SrFe2As2 in I4/mmm, (101) surface, 11.1 Å film by PW91 (remark: doubtful) → density of states within about 0.2 eV of the Fermi level 1.029 states/eV per atom
Hg2ZnS3 in Imm2, No. 44 by PBE → elastic Debye temperature 204.7 K
CoMgZn3O5 in Imm2, No. 44 by PBE → formation energy -1.42 eV per atom
In4AlP2As3 in I-4m2, No. 119 by vdW-DF-cx → mean electron effective mass 0.04 electron masses
InGa2PAs2(11-20) surface in P3m1, No. 156, slab thickness = 4.1 Å by PBE → computed smallest direct gap 1.800 eV
D024 HfPd3(0001) surface in P6_3/mmc, No. 194, slab thickness = 20.9 Å by PBE → density of states within about 0.2 eV of the Fermi level 0.144 states/eV per atom
TiSnS4(110) surface in Imma, No. 74, slab thickness = 10.0 Å by PBEsol → electron affinity 5.37 eV
TiMoN in I4_1md, No. 109 by MACE-MPA-0 (machine-learned potential) → formation energy -0.88 eV per atom
InS, neutral vacant In site in a sheet, 36-site supercell by PBEsol (remark: doubtful: the moment doesn't fit the electron count, so bands are partly filled on this k-mesh) → net spin moment of the cell 0.535 μB, largest spin moment on one atom 0.024 μB
Sc5InN6 in P-3m1, No. 164, neutral In on the Sc site (site 3 of 3), 36-site supercell by TPSS → computed widest gap near the Fermi level 0.720 eV, computed gap between filled and empty levels 0.720 eV
SnCrTe3, two-dimensional crystal by revTPSS → electron affinity 4.57 eV
WN in P6_3mc, No. 186 by LDA (remark: doubtful: it includes the strain energy of another functional's geometry) → formation energy -0.40 eV per atom [measured: WN (δ, WC-type, P-6m2): formation enthalpy -24.5 kJ/mol (298 K)]
SnSi3(010) surface in Fmm2, No. 42, 9.6 Å thick hydrogen-passivated film by PBEsol → ionization potential 4.51 eV
diamond-cubic Ge(111) surface in Fd-3m, No. 227, 16.6 Å thick hydrogen-passivated film by r2SCAN → ionization potential 4.53 eV
BiSbSeTe2 in R3m, No. 160, two-dimensional crystal, 3 layers thick by revPBE+D3(BJ) (remark: doubtful) → electron affinity 4.27 eV
Mg3Zn5O8 in Pm, No. 6, substitutional Y impurity at the Mg site (site 2 of 3), site fraction 1/6 by PBEsol → lattice constant a 7.695 Å, lattice constant b 3.322 Å, lattice constant c 7.702 Å, mean distance from the doped site to its 4 nearest neighbours 2.133 Å, change in volume per atom 3.404 %
PtSTe, two-dimensional crystal by PBEsol (remark: doubtful) → ionization potential 6.22 eV
ScInGa2B4N8 in C2, No. 5 by r2SCAN (remark: doubtful: it includes the strain energy of another functional's geometry) → energy of mixing from InGaB2N4 and ScGaB2N4 in the I-4 structure 4.088 meV/atom
MnCu5(001) surface in P2/m, No. 10, slab thickness = 19.0 Å by PBE → work function 4.62 eV
CrB-type ZrNi(010) surface, slab thickness = 9.9 Å by PBEsol → density of states within about 0.2 eV of the Fermi level 0.901 states/eV per atom
In2CO(11-20) surface in P3m1, No. 156, slab thickness = 7.4 Å by PBE → mean distance to the nearest neighbour 2.156 Å, distance between the film's outermost nuclei 6.108 Å, shortest distance between two atoms 2.116 Å
K4ZnAsP in R3m, No. 160 by PBEsol → shear modulus (Hill average) 9.02 GPa, Young's modulus (Hill average) 23.32 GPa, highest zone-centre vibration of the computed cell 385.0 cm⁻¹, energy of mixing from K4ZnP2 and K4ZnAs2 in the R-3m structure 0.781 meV/atom
gamma-Ni(001) surface, slab thickness = 8.7 Å by PBEsol (remark: doubtful) → net magnetic moment 0.70 μB per atom
TiSi in Cmmm, No. 65 by LDA → density of states within about 0.4 eV of the Fermi level 0.591 states/eV per atom